{"formula": "GaAl2As3", "sg": "P3m1", "xc": "PBEsol", "formation enthalpy [eV/atom]": -0.39}
{"formula": "Mn3Pt2", "sg": "P4/mmm", "xc": "LDA", "remark": "not the ground state; doubtful: it includes the strain energy of another functional's geometry", "formation enthalpy [eV/atom]": 0.04}
{"formula": "NaSnAs", "sg": "R3m", "xc": "PBEsol", "formation enthalpy [eV/atom]": -0.31}
{"formula": "ordered ZnS0.4Se0.6", "sg": "R-3m", "xc": "BLYP", "remark": "doubtful: it includes the strain energy of another functional's geometry", "formation enthalpy [eV/atom]": -0.37}